Calculated properties

| compound | symmetry | system | theory | cell parameter a [Å] | unit-cell parameter b [Å] | c lattice constant [Å] | average distance from the impurity site to the 4 nearest atoms [Å] | lattice volume change on a per-atom basis [%] |
|---|---|---|---|---|---|---|---|---|
| Sn2GeSi11 | No. 1 | As_Sn center (next to 2 Si and 2 Sn), 1/4 substitution | r2SCAN meta-GGA | 3.927 | 8.822 | 9.653 | 2.531 | -1.644 |